Q: What does optB88-vdW//rev-vdW-DF2 give for the reaction Ni(tmeda)Cl2* + SiI3* → Ni(tmeda)Cl* + SiClI3* on Ni-terminated δ-Ni2Si(100) (axes b < a < c) (tmeda: tetramethylethylenediamine) (remark: this method puts whole depositions too far uphill)?
A: The reaction energy (each species adsorbed separately) is 0.15 eV.

Task: estimate the rev-vdW-DF2//r2SCAN+rVV10 result for the reaction O-H* + Ru(tmm)(CO)3 → O-Ru(CO)3(tmm·H)* (Ru(tmm)(CO)3 = tricarbonyl(trimethylenemethane)ruthenium) on dried amorphous SiO2, with strained, exposed Si and 1.4 free OH per nm² (1.45 nm² cell) (remark: not checked against measurements; one patch of a glass that a learned potential made; the slab has a lower form).
Answer: reaction energy (from the separated reactants to the adsorbed products) -0.72 eV

Task: estimate the r2SCAN+rVV10 result for a free-standing (0001) film of 8 cation layers cut from α (corundum, R-3c) Al2O3 (indexed on a 4.8 × 4.8 × 13.0 Å cell, with 2 H2O taken up on each face per 20 Å² cell) (remark: not checked against measurements; some molecules are loosely bound and turn easily; sensitive to the arrangement of H; the k-mesh can miss a band edge).
Answer: ionisation energy (mean of both faces) 7.19 eV, electron affinity (mean of both faces) 1.25 eV and computed band gap (counting any surface states) 5.94 eV

Q: What does transition-state theory with Eckart tunneling on r2SCAN-D4//ωB97X-D3(BJ) give for the gas-phase abstraction Rh(cod)Cp + H → Rh(cyclo[CH2CH2CHCHCH2CHCHCH])Cp + H2 (cod: 1,5-cyclooctadiene) (remark: not checked against measurements)?
A: The log10 of the rate constant in cm³ molecule⁻¹ s⁻¹ (100 °C, high-pressure limit) is -9.0, the log10 of the rate constant in cm³ molecule⁻¹ s⁻¹ (200 °C, high-pressure limit) is -9.2, the log10 of the rate constant in cm³ molecule⁻¹ s⁻¹ (300 °C, high-pressure limit) is -9.4 and the log10 of the rate constant in cm³ molecule⁻¹ s⁻¹ (400 °C, high-pressure limit) is -9.5.

Q: What does HSE06-D3(BJ)//r2SCAN+rVV10 give for the reaction Cu(TMEDA)* + 2 Cl* → Cu vacancy + CuCl2(TMEDA)(g) (TMEDA = tetramethylethylenediamine) at a top Cu atom (originally bonded to 4 Cl) on CuCl2(001) (1.67 nm² cell) (remark: not checked against measurements; a lower magnetic state may exist; a state may be metastable; its electronic state is in doubt)?
A: The desorption energy of the etch product is 2.45 eV.

Task: estimate the B2GP-PLYP-D3(BJ)//ωB97X-D3(BJ) result for the electron-impact fragmentation of PO2Br gas into the cation POBr⁺ and the atomic anion O⁻ (remark: not checked against measurements).
Answer: thermochemical threshold energy at 0 K 14.06 eV

Q: What does LAK with a full core hole on r2SCAN geometries give for an O atom (neighbours Zn at 1.95 Å (which has 4 O), Zn at 2.01 Å (4 O), Zn at 2.01 Å (3 O), In at 2.08 Å (5 O); 2.77 Å from the defect) at an O vacancy (charge 0; the missing O was bonded to 1 In and 3 Zn; nearest metals Zn at 1.6 Å, Zn at 1.8 Å, In at 1.9 Å, Zn at 3.1 Å and Zn at 3.2 Å) in amorphous oxide of In and Zn in the atomic ratio 1:3 (remark: such values missed their lab check; a learned potential made the glass; it may ionize in a larger cell)?
A: The shift of the onset of the O K-edge absorption (relative to the same atom without the defect) is -0.07 eV and the shift of the centroid of the O K-edge absorption (relative to the same atom without the defect) is 0.03 eV.

Task: estimate the LAK on r2SCAN geometries result for an O atom (bonded to 1 In, 1 Ga and 1 Zn; 3.13 Å from the defect) at interstitial H (charge -1; as a hydroxyl; nearest metals Zn at 2.4 Å, Ga at 2.5 Å, In at 2.6 Å, In at 2.7 Å and Zn at 3.0 Å) in amorphous InGaZnO4 (cooled at 3 K/ps) (remark: such values missed their lab check; a learned potential made the glass; it may ionize in a larger cell; metals trap two of the electrons, and in HSE06 such forms are almost never as stable as charge +1; includes a lasting rearrangement of the glass).
Answer: quadrupole coupling C_Q of ¹⁷O 4.05 MHz

Task: estimate the r2SCAN-D4//PBE0-D3(BJ) result for the gas-phase reaction Al(CH3)2I → Al(CH3)2 + I (remark: not checked against measurements).
Answer: reaction enthalpy at 298 K 353.0 kJ/mol

Task: estimate the LAK ΔSCF on r2SCAN geometries result for an O atom (neighbours Ga at 1.84 Å (which has 4 O), Ga at 2.01 Å (5 O), In at 2.08 Å (6 O); 2.77 Å from the defect) at an O vacancy (charge +2; the missing O was bonded to 2 In and 1 Ga; nearest metals In at 2.1 Å, In at 2.4 Å, Ga at 2.6 Å, Ga at 3.6 Å and In at 3.7 Å) in amorphous oxide of In and Ga in the atomic ratio 1:1 (remark: not checked against measurements; a learned potential made the glass; includes a lasting rearrangement of the glass; without the cell's charged background, about 0.2 eV higher per unit of positive charge).
Answer: core-level O 1s binding-energy shift (relative to its element's mean in the defect-free film) -0.62 eV

Q: What does a collision-limit estimate on ωB97M(2)//PBE0-D3(BJ) give for the gas-phase reaction ZrCl2(OiPr)2 → ZrCl(OiPr)2 + Cl (remark: not checked against measurements)?
A: The log10 of an upper bound on the high-pressure rate constant in s⁻¹ (200 °C) is -37.6, the log10 of an upper bound on the high-pressure rate constant in s⁻¹ (300 °C) is -28.1 and the log10 of an upper bound on the high-pressure rate constant in s⁻¹ (400 °C) is -21.3.

Q: What does HSE06 on r2SCAN+rVV10 geometries give for monoclinic (P21/c) ZrO2 with Y on 6.25% of the cation sites, Gd on 6.25% of the cation sites and compensating vacancies on 3.12% of the O sites (stress-free, one quasi-random Zr28Y2Gd2O62 cell) (remark: not checked against measurements; 4f levels left out)?
A: The computed band gap (counting any defect levels) is 5.08 eV.

Task: estimate the ωB97X-D3(BJ) result for gaseous Co(CO)⁺ (triplet, cation of: carbonylcobalt).
Answer: harmonic wavenumber (mode 1 of 4 in ascending order) 305 cm-1, harmonic wavenumber (mode 2 of 4 in ascending order) 307 cm-1, harmonic wavenumber (mode 3 of 4 in ascending order) 367 cm-1 and harmonic wavenumber (mode 4 of 4 in ascending order) 2313 cm-1

Task: estimate the rev-vdW-DF2 result for Mo(NH3)Cp adsorbed on Mo/N-terminated β-Mo2N(001).
Answer: net Bader charge on the adsorbate 0.12 e, work function change on adsorption (one adsorbate per 1.08 nm²) -0.89 eV and highest harmonic wavenumber of the adsorbate 3377 cm-1

Q: What does PBE0-D3(BJ) give for gaseous SnCpCl3?
A: The dipole moment is 3.08 D, the HOMO energy is -7.18 eV, the computed HOMO-LUMO gap is 4.66 eV, the zero-point energy is 228.3 kJ/mol, the standard entropy at 298 K is 444 J/(mol K) and the harmonic wavenumber of the strongest infrared band is 378 cm-1.

Q: What does r²SCAN give for an O atom (of a hydroxyl; neighbours In at 2.14 Å (which has 6 O), In at 2.17 Å (6 O); H at 0.976 Å; 0.98 Å from the defect) at interstitial H (charge -1; as a hydroxyl; nearest metals In at 2.5 Å, In at 2.8 Å, In at 2.8 Å, In at 3.1 Å and In at 3.4 Å) in amorphous oxide of In and Zn in the atomic ratio 2:1 (remark: not checked against measurements; a learned potential made the glass; metals trap two of the electrons, and in HSE06 such forms are almost never as stable as charge +1; includes a lasting rearrangement of the glass; without the cell's charged background, about 0.2 eV higher per unit of positive charge; with the core hole its sign may differ)?
A: The initial-state O 1s binding-energy shift (relative to its element's mean in the defect-free film) is -0.08 eV and the initial-state O 1s binding-energy shift (relative to the same atom without the defect) is 0.37 eV.

Q: What does r2SCAN with HSE06 band edges give for silver at an interstitial site (Ag_i) in B-Ta2O5 [C2/c] (in the growth that favours it most, with chemical potentials relative to the elements of 0 eV for Ag) (remark: a lower state may be missing; not checked against measurements)?
A: The formation energy with Fermi level at valence band top (charge +3) is -3.31 eV, the formation energy with Fermi level at valence band top (charge +2) is -2.16 eV, the formation energy with Fermi level at valence band top (charge +1) is -0.77 eV and the formation energy with Fermi level in mid gap is 1.60 eV.

Task: estimate the r2SCAN on HSE06 geometries result for a carbon vacancy defect (Vac_C) in 3C-SiC (3C polytype, charge +1, spin 1/2, about Cs symmetry, nucleus: C with 4 Si at 1.86 to 1.89 Å, 1.86 Å from the atom with the most spin, mean of 4 alike).
Answer: net spin on the atom (in its Voronoi cell) 0.031 electrons

Task: estimate the r²SCAN result for a Ga atom (bonded to 4 O; to 5 O without the defect; 3.21 Å from the defect) at interstitial H (charge +1; as a hydroxyl; nearest metals Zn at 2.4 Å, Ga at 2.4 Å, In at 2.4 Å, Ga at 2.8 Å and In at 2.8 Å) in amorphous indium gallium zinc oxide with an atomic ratio of In:Ga:Zn = 1:2:1 (remark: such values missed their lab check; a learned potential made the glass).
Answer: quadrupole coupling C_Q of ⁷¹Ga 24.9 MHz and field-gradient asymmetry η 0.76

Task: estimate the r2SCAN+rVV10 result for the band of the bend of OH bonded to two Hf (the higher in wavenumber of 2 such; one mode per cell) at the reacting site after the step O-H* + SiMe3Cl → O-SiMe3* + HCl on hydroxylated monoclinic HfO2(-111) with terminal and bridging OH densities of 2.3 and 2.3 nm⁻² respectively (1.3 nm² cell) (remark: such values missed their lab check in r2SCAN+rVV10; the product may have lower forms).
Answer: harmonic wavenumber 984 cm-1

Task: estimate the scalar-relativistic CCSD(T) result for the La + W system (two neutral atoms in free space) (lowest electronic state found, head-on collision, by centre-of-mass energy) (remark: not checked against measurements; lacks spin-orbit coupling, which matters here).
Answer: distance of closest approach (at 1 eV) 1.884 Å, distance of closest approach (at 3 eV) 1.824 Å, distance of closest approach (at 10 eV) 1.684 Å, distance of closest approach (at 30 eV) 1.498 Å and distance of closest approach (at 100 eV) 1.249 Å

Task: estimate the GGA-PBEsol result for cubic rocksalt (B1) GaN with 16.7% dysprosium substitution on the cation sublattice (stress-free, one quasi-random Ga40Dy8N48 cell) (remark: the same calculation in r2SCAN+rVV10 missed its lab check).
Answer: energy relative to the wurtzite phase 593.3 meV per formula unit

Q: What does r2SCAN+rVV10 give for the etch step (*Si)GeH2F + HF(g) + H2O(g) → *SiH + GeH2F2(g) + H2O(g) (HF breaking the last Ge-Si back bond, with H2O as the proton's relay) on Si(111), with one H on each top Si atom (1.15 nm² cell) (remark: its k-points omit Γ, so the gap may be too wide)?
A: The highest occupied level of the slab (before the step, relative to vacuum) is -5.24 eV, the lowest unoccupied level of the slab (before the step, relative to vacuum) is -3.81 eV and the highest occupied level of the slab (after the step, with any gaseous product gone, relative to vacuum) is -5.05 eV.

Q: What does ωB97M-V/SMD//B3LYP-D4 with no outer waters give for [Ru(P2O7)(H2O)4]⁻(aq) (octahedral, doublet, ligand bound by 2 phosphoryl O; ligand, in any protonation state: pyrophosphate)?
A: The intrinsic atomic orbital charge on Ru is 1.36 e, the intrinsic atomic orbital charge on the P2O7 ligand is -2.97 e, the mean intrinsic atomic orbital charge per water ligand is 0.15 e, the intrinsic atomic orbital charge on the most positive H is 0.446 e and the spin population on Ru is 0.91.

Task: estimate the LDA result for anatase-phase TiO2 with 1 Ti replaced by Bi and 1 O replaced by F in a cell of 8 formula units (lowest arrangement found, stress-free) (remark: the same calculation in r2SCAN+rVV10 missed its lab check; these methods wrongly put other TiO2 phases below rutile).
Answer: energy relative to the rutile phase -71.5 meV per formula unit

Q: What does optB88-vdW//rev-vdW-DF2 give for the reaction 7 AlH3(N(CH3)3)(g) + TiF4(g) → Al3Ti(s) + 4 AlH2F(g) + 7 N(CH3)3(g) + 13/2 H2(g) (remark: this method missed its lab check, putting depositions too far uphill)?
A: The electronic reaction energy is 3.27 eV, the reaction free energy with each gas at 1 bar (200 °C) is -3.24 eV, the reaction free energy with each gas at 1 bar (300 °C) is -4.47 eV and the reaction free energy with each gas at 1 bar (400 °C) is -5.70 eV.

Task: estimate the PBEsol on r2SCAN geometries result for a substitutional hafnium dopant (Hf_Cu) in cubic Cu [Fm-3m] (remark: not checked against measurements).
Answer: solution energy (against bulk Hf) 0.30 eV

Task: estimate the ωB97M-V//PBE0-D3(BJ) result for the gas-phase reaction Rh(iPr-amd)(C2H4)2 → Rh(iPr-amd)(C2H4) + C2H4 (iPr-amd: N,N'-diisopropylacetamidinato) (remark: not checked against measurements).
Answer: bond dissociation enthalpy at 298 K 139.1 kJ/mol, Gibbs energy of reaction at 298 K and 1 bar 84 kJ/mol, Gibbs energy of reaction at 500 K and 1 bar 47 kJ/mol and Gibbs energy of reaction at 700 K and 1 bar 11 kJ/mol

Q: What does HSE06 + Boltzmann transport with a constant mean free path give for B19 MoPt (r2SCAN structure, axes b < a < c) (remark: the same calculation in r2SCAN missed its lab check; so anisotropic that a polycrystal's value can lie far from the mean)?
A: The ordinary weak-field Hall coefficient at 295 K (negative if electron-like) (field along a) is 2.86 ×10⁻¹⁰ m³/C, the ordinary weak-field Hall coefficient at 295 K (negative if electron-like) (field along b) is 3.48 ×10⁻¹⁰ m³/C, the ordinary weak-field Hall coefficient at 295 K (negative if electron-like) (field along c) is 0.786 ×10⁻¹⁰ m³/C and the ordinary weak-field Hall coefficient at 295 K (negative if electron-like) (averaged over directions) is 2.37 ×10⁻¹⁰ m³/C.

Task: estimate the rev-vdW-DF2//r2SCAN+rVV10 result for the reaction [C4H9S]* + HfCl4 → Cl* + [C4H9S]HfCl3 at a full inhibitor layer of butanethiol (bound by BuSH + OH* → C4H9S* + H2O; 5.7 per nm²), less one molecule per cell, on OH-terminated wz-CoO(0001), 5.7 bridge-bonded OH per nm², a model for cobalt's native oxide (1.40 nm² cell) (remark: not checked against measurements; this method nearly closes the oxide's gap).
Answer: reaction energy (from the separated reactants to the separated products) 1.26 eV

Task: estimate the ωB97M-V/SMD//B3LYP-D4 result for the second intermediate state on the reaction path for Ga–As bond rupture by H3PO4 in water-solvated Ga(OH)2(H2O)-AsH2 (cluster model for GaAs) (4 further explicit waters, etchant at 1 mol/L, a path on which the metal first binds the new group; at this point: with the bond whole and a new group other than water on the metal).
Answer: Ga-As Wiberg bond order (bond to the leaving group) 0.70, intrinsic atomic orbital charge on the central Ga 1.18 e and intrinsic atomic orbital charge on the leaving As 0.41 e

Task: estimate the transition-state theory on HSE06-D3(BJ)//r2SCAN+rVV10 result for the reaction O-[C4H12NSi]* + Hf(NMe2)4 → O-Hf(NMe2)3* + [C4H12NSi]NMe2 (Hf(NMe2)4 = tetrakis(dimethylamido)hafnium) at a full inhibitor layer of bis(dimethylamino)dimethylsilane (bound by SiMe2(NMe2)2 + H* → SiC4H12N* + C2H7N; 1.4 per nm²), less one molecule per cell, on Cu2O(100) with 5.6 bridging OH per nm² (a model of copper's native oxide) (1.43 nm² cell, gas at 10 Pa) (remark: not checked against measurements; with estimated vibrations).
Answer: log10 of the net rate per site in s⁻¹, ignoring competing reactions (150 °C) -11.1, log10 of the net rate per site in s⁻¹, ignoring competing reactions (250 °C) -9.7 and log10 of the net rate per site in s⁻¹, ignoring competing reactions (350 °C) -9.0